Simulation summary

MoSeTe (P-6m2), neutral Mo vacancy (next to 6 Te), 24-atom cell, from the pure elements | DFT-LDA (remark: doubtful: it includes the strain energy of another functional's geometry) | defect formation enthalpy ΔH$_{f}$: 2.83 eV